1. an isolated pair of neutral Pd and W atoms, lowest electronic state found, relative to the separate atoms: scalar-relativistic PBE0 (remark: not checked against measurements) interaction energy (0.9 Å apart) 392.9 eV, interaction energy (1 Å apart) 236.3 eV
2. Cr–La pair (neutral atoms, isolated), lowest-lying state found, measured from the free-atom dissociation limit: scalar-relativistic CCSD(T) (remark: not checked against measurements; less sure, as one determinant describes the pair poorly) interaction energy (1.6 Å apart) 7.688 eV
3. Ga–Re pair (neutral atoms, isolated), lowest-lying state found, measured from the free-atom dissociation limit: scalar-relativistic PBE0 (remark: not checked against measurements) interaction energy (0.35 Å apart) 8072.0 eV, interaction energy (0.4 Å apart) 5465.9 eV, interaction energy (0.45 Å apart) 3835.6 eV, interaction energy (0.5 Å apart) 2757.6 eV, interaction energy (0.6 Å apart) 1457.0 eV, interaction energy (0.7 Å apart) 793.9 eV
4. Ne–Na pair (neutral atoms, isolated), lowest-lying state found, measured from the free-atom dissociation limit: scalar-relativistic Hartree-Fock (remark: not checked against measurements) interaction energy (0.1 Å apart) 8372.2 eV, interaction energy (0.125 Å apart) 5878.8 eV, interaction energy (0.15 Å apart) 4347.1 eV, interaction energy (0.2 Å apart) 2633.2 eV, interaction energy (0.25 Å apart) 1714.2 eV, interaction energy (0.3 Å apart) 1150.5 eV
5. Be–Ag pair (neutral atoms, isolated), lowest-lying state found, measured from the free-atom dissociation limit: scalar-relativistic LDA (remark: not checked against measurements) interaction energy (1.5 Å apart) 1.568 eV, interaction energy (1.6 Å apart) 0.193 eV, interaction energy (1.8 Å apart) -1.268 eV, interaction energy (2 Å apart) -1.766 eV
6. Cd–Pt pair (neutral atoms, isolated), lowest-lying state found, measured from the free-atom dissociation limit: scalar-relativistic PBE0 (remark: not checked against measurements; lacks spin-orbit coupling, which matters here) interaction energy (1.8 Å apart) 7.334 eV, interaction energy (2 Å apart) 1.660 eV, interaction energy (2.2 Å apart) -0.486 eV, interaction energy (2.4 Å apart) -1.083 eV
7. Ca–V pair (neutral atoms, isolated), lowest-lying state found, measured from the free-atom dissociation limit: scalar-relativistic r²SCAN (remark: not checked against measurements; r2SCAN's free V atom has a configuration that isn't the lowest in CCSD(T)) interaction energy (0.8 Å apart) 179.2 eV, interaction energy (0.9 Å apart) 113.3 eV, interaction energy (1 Å apart) 74.03 eV, interaction energy (1.1 Å apart) 48.01 eV, interaction energy (1.2 Å apart) 31.32 eV, interaction energy (1.3 Å apart) 20.29 eV
8. Be–Os pair (neutral atoms, isolated), lowest-lying state found, measured from the free-atom dissociation limit: scalar-relativistic MP2 (remark: not checked against measurements; lacks spin-orbit coupling, which matters here) interaction energy (1.3 Å apart) 7.584 eV, interaction energy (1.4 Å apart) 3.659 eV, interaction energy (1.5 Å apart) 1.198 eV, interaction energy (1.6 Å apart) -0.289 eV
9. isolated neutral B–B atom pair, lowest-lying state found, measured from the free-atom dissociation limit: scalar-relativistic r²SCAN (remark: not checked against measurements) interaction energy (1.2 Å apart) -0.800 eV, interaction energy (1.3 Å apart) -2.535 eV
10. Be–Cu pair (neutral atoms, isolated), lowest-lying state found, measured from the free-atom dissociation limit: scalar-relativistic r²SCAN (remark: not checked against measurements) interaction energy (0.1 Å apart) 8265.8 eV, interaction energy (0.125 Å apart) 5763.9 eV, interaction energy (0.15 Å apart) 4199.8 eV, interaction energy (0.2 Å apart) 2401.8 eV, interaction energy (0.25 Å apart) 1471.7 eV, interaction energy (0.3 Å apart) 956.5 eV
11. Nb–La pair (neutral atoms, isolated), lowest-lying state found, measured from the free-atom dissociation limit: scalar-relativistic PBE0 (remark: not checked against measurements) interaction energy (0.8 Å apart) 632.3 eV, interaction energy (0.9 Å apart) 400.6 eV, interaction energy (1 Å apart) 260.2 eV, interaction energy (1.1 Å apart) 168.2 eV, interaction energy (1.2 Å apart) 109.7 eV, interaction energy (1.3 Å apart) 70.70 eV
12. Mn–Bi pair (neutral atoms, isolated), lowest-lying state found, measured from the free-atom dissociation limit: scalar-relativistic MP2 (remark: not checked against measurements; lacks spin-orbit coupling, which matters here; less sure, as one determinant describes the pair poorly) interaction energy (1.3 Å apart) 57.73 eV
13. Zr–Pb pair (neutral atoms, isolated), lowest-lying state found, measured from the free-atom dissociation limit: scalar-relativistic CCSD(T) (remark: not checked against measurements; lacks spin-orbit coupling, which matters here; less sure, as one determinant describes the pair poorly) interaction energy (1.8 Å apart) 11.40 eV, interaction energy (2.6 Å apart) -1.561 eV
14. Ar–Cd pair (neutral atoms, isolated), lowest-lying state found, measured from the free-atom dissociation limit: scalar-relativistic ωB97M-V (remark: not checked against measurements) interaction energy (1.3 Å apart) 42.34 eV, interaction energy (1.4 Å apart) 29.43 eV, interaction energy (1.5 Å apart) 20.53 eV, interaction energy (1.6 Å apart) 14.40 eV, interaction energy (1.8 Å apart) 7.249 eV, interaction energy (2 Å apart) 3.796 eV
15. N–Ar pair (neutral atoms, isolated), lowest-lying state found, measured from the free-atom dissociation limit: scalar-relativistic MP2 (remark: not checked against measurements) interaction energy (0.1 Å apart) 9425.7 eV, interaction energy (0.125 Å apart) 6628.8 eV, interaction energy (0.15 Å apart) 4908.3 eV, interaction energy (0.2 Å apart) 2940.7 eV, interaction energy (0.25 Å apart) 1872.0 eV, interaction energy (0.3 Å apart) 1243.5 eV
16. an isolated pair of neutral Al and Ta atoms, lowest electronic state found, relative to the separate atoms: scalar-relativistic LDA (remark: not checked against measurements) interaction energy (0.6 Å apart) 737.5 eV, interaction energy (0.7 Å apart) 429.7 eV, interaction energy (0.8 Å apart) 267.1 eV
17. Ne–Ca pair (neutral atoms, isolated), lowest-lying state found, measured from the free-atom dissociation limit: scalar-relativistic LDA (remark: not checked against measurements) interaction energy (0.125 Å apart) 10077.3 eV, interaction energy (0.15 Å apart) 7380.8 eV, interaction energy (0.2 Å apart) 4281.1 eV, interaction energy (0.25 Å apart) 2678.2 eV, interaction energy (0.3 Å apart) 1789.7 eV, interaction energy (0.35 Å apart) 1267.4 eV
18. Mg–Sc pair (neutral atoms, isolated), lowest-lying state found, measured from the free-atom dissociation limit: scalar-relativistic Hartree-Fock (remark: not checked against measurements) interaction energy (0.45 Å apart) 819.6 eV, interaction energy (0.5 Å apart) 601.4 eV, interaction energy (0.6 Å apart) 348.2 eV, interaction energy (0.7 Å apart) 220.7 eV, interaction energy (0.8 Å apart) 150.0 eV, interaction energy (0.9 Å apart) 105.8 eV
19. S–Hg pair (neutral atoms, isolated), lowest-lying state found, measured from the free-atom dissociation limit: scalar-relativistic ωB97M-V (remark: not checked against measurements) interaction energy (0.3 Å apart) 7520.7 eV, interaction energy (0.35 Å apart) 5068.1 eV, interaction energy (0.4 Å apart) 3526.1 eV, interaction energy (0.45 Å apart) 2504.4 eV, interaction energy (0.5 Å apart) 1818.5 eV, interaction energy (0.6 Å apart) 1024.6 eV
20. Ar–Br pair (neutral atoms, isolated), lowest-lying state found, measured from the free-atom dissociation limit: scalar-relativistic ωB97M-V (remark: not checked against measurements) interaction energy (1.1 Å apart) 83.61 eV, interaction energy (1.2 Å apart) 55.94 eV, interaction energy (1.3 Å apart) 38.01 eV, interaction energy (1.4 Å apart) 26.51 eV, interaction energy (1.5 Å apart) 19.09 eV, interaction energy (1.6 Å apart) 13.75 eV
21. Na–Xe pair (neutral atoms, isolated), lowest-lying state found, measured from the free-atom dissociation limit: scalar-relativistic LDA (remark: not checked against measurements) interaction energy (3.25 Å apart) 0.005 eV, interaction energy (3.5 Å apart) -0.028 eV, interaction energy (3.75 Å apart) -0.042 eV
22. Ar–Re pair (neutral atoms, isolated), lowest-lying state found, measured from the free-atom dissociation limit: scalar-relativistic CCSD(T) (remark: not checked against measurements) interaction energy (0.5 Å apart) 1824.7 eV, interaction energy (0.6 Å apart) 1010.2 eV, interaction energy (0.7 Å apart) 598.0 eV, interaction energy (0.8 Å apart) 363.6 eV, interaction energy (0.9 Å apart) 225.0 eV
23. Ne–P pair (neutral atoms, isolated), lowest-lying state found, measured from the free-atom dissociation limit: scalar-relativistic PBE0 (remark: not checked against measurements) interaction energy (0.1 Å apart) 11156.4 eV, interaction energy (0.125 Å apart) 7834.9 eV, interaction energy (0.15 Å apart) 5789.7 eV, interaction energy (0.2 Å apart) 3444.8 eV, interaction energy (0.25 Å apart) 2177.9 eV, interaction energy (0.3 Å apart) 1441.1 eV
24. As–Tc pair (neutral atoms, isolated), lowest-lying state found, measured from the free-atom dissociation limit: scalar-relativistic MP2 (remark: not checked against measurements) interaction energy (0.45 Å apart) 3001.3 eV, interaction energy (0.5 Å apart) 2174.0 eV, interaction energy (0.6 Å apart) 1143.2 eV, interaction energy (0.7 Å apart) 652.3 eV, interaction energy (0.8 Å apart) 397.6 eV, interaction energy (0.9 Å apart) 251.0 eV
25. an isolated pair of neutral Ar and La atoms, lowest electronic state found, relative to the separate atoms: scalar-relativistic Hartree-Fock (remark: not checked against measurements) interaction energy (0.25 Å apart) 10392.6 eV, interaction energy (0.3 Å apart) 6751.7 eV, interaction energy (0.35 Å apart) 4553.1 eV, interaction energy (0.4 Å apart) 3206.0 eV, interaction energy (0.45 Å apart) 2340.2 eV, interaction energy (0.5 Å apart) 1749.0 eV
26. an isolated pair of neutral He and Ca atoms, lowest electronic state found, relative to the separate atoms: scalar-relativistic ωB97M-V (remark: not checked against measurements) interaction energy (1.2 Å apart) 8.909 eV, interaction energy (1.3 Å apart) 6.181 eV, interaction energy (1.4 Å apart) 4.307 eV, interaction energy (1.5 Å apart) 3.038 eV, interaction energy (1.6 Å apart) 2.186 eV, interaction energy (1.8 Å apart) 1.237 eV
27. Be–Cs pair (neutral atoms, isolated), lowest-lying state found, measured from the free-atom dissociation limit: scalar-relativistic LDA (remark: not checked against measurements) interaction energy (2.6 Å apart) 0.300 eV, interaction energy (2.8 Å apart) 0.075 eV, interaction energy (3 Å apart) -0.160 eV, interaction energy (3.25 Å apart) -0.347 eV
28. O–K pair (neutral atoms, isolated), lowest-lying state found, measured from the free-atom dissociation limit: scalar-relativistic LDA (remark: not checked against measurements) interaction energy (0.1 Å apart) 11192.6 eV, interaction energy (0.125 Å apart) 7855.5 eV, interaction energy (0.15 Å apart) 5793.6 eV, interaction energy (0.2 Å apart) 3419.4 eV, interaction energy (0.25 Å apart) 2150.3 eV, interaction energy (0.3 Å apart) 1424.2 eV
29. Li–Be pair (neutral atoms, isolated), lowest-lying state found, measured from the free-atom dissociation limit: scalar-relativistic ωB97M-V (remark: not checked against measurements) interaction energy (0.25 Å apart) 261.5 eV, interaction energy (0.3 Å apart) 185.7 eV, interaction energy (0.35 Å apart) 134.8 eV, interaction energy (0.4 Å apart) 99.24 eV, interaction energy (0.45 Å apart) 74.17 eV, interaction energy (0.5 Å apart) 56.29 eV
30. Ne–Pb pair (neutral atoms, isolated), lowest-lying state found, measured from the free-atom dissociation limit: scalar-relativistic PBE0 (remark: not checked against measurements; lacks spin-orbit coupling, which matters here) interaction energy (2.6 Å apart) 0.111 eV, interaction energy (2.8 Å apart) 0.035 eV
31. an isolated pair of neutral Xe and Hg atoms, lowest electronic state found, relative to the separate atoms: scalar-relativistic ωB97M-V (remark: not checked against measurements) interaction energy (0.4 Å apart) 9122.9 eV, interaction energy (0.45 Å apart) 6400.4 eV, interaction energy (0.5 Å apart) 4650.3 eV, interaction energy (0.6 Å apart) 2613.9 eV, interaction energy (0.7 Å apart) 1522.3 eV, interaction energy (0.8 Å apart) 928.0 eV
32. Ga–Mo pair (neutral atoms, isolated), lowest-lying state found, measured from the free-atom dissociation limit: scalar-relativistic r²SCAN (remark: not checked against measurements) interaction energy (1.3 Å apart) 38.89 eV, interaction energy (1.4 Å apart) 24.99 eV, interaction energy (1.5 Å apart) 15.91 eV, interaction energy (1.6 Å apart) 9.982 eV, interaction energy (1.8 Å apart) 3.640 eV, interaction energy (2 Å apart) 0.690 eV